Calculated properties

PBEsol on HSE06 geometries gives a defect pair of a vacancy on the O sublattice and interstitial H in alpha-quartz SiO2 (0 charge state, S = 1/2, symmetry close to C1) (remark: this charge is never the stable one) a net spin on all the H atoms of 0.00 electrons, a net spin on all the O atoms of 0.38 electrons and a net spin on all the Si atoms of 0.62 electrons.

r2SCAN on HSE06 geometries predicts that interstitial H in HfO2 [Pca21] (charge 0, spin 1/2, about C1 symmetry) (remark: this charge is never the stable one; the electron may be partly the host's own) has a net spin on all the H atoms of 0.27 electrons, a net spin on all the Hf atoms of 0.39 electrons and a net spin on all the O atoms of 0.33 electrons.

HSE06 gives a vacancy of Si next to interstitial H in Si2N2O [Cmc21] (charge -2, spin 1/2, about C1 symmetry) a net spin on all the H atoms of 0.00 electrons, a net spin on all the N atoms of 0.96 electrons, a net spin on all the O atoms of 0.01 electrons and a net spin on all the Si atoms of 0.03 electrons.

r2SCAN on HSE06 geometries predicts that a defect pair of a N-on-O substitution and interstitial H in monoclinic ZrO2 [P21/c] (S = 1/2 center of charge +1 and roughly C1 symmetry, on the O site coordinated by 3 Zr at 2.09 Å on average) (remark: this charge is never the stable one) has a net spin on all the H atoms of 0.04 electrons, a net spin on all the N atoms of 0.72 electrons, a net spin on all the O atoms of 0.24 electrons and a net spin on all the Zr atoms of -0.01 electrons.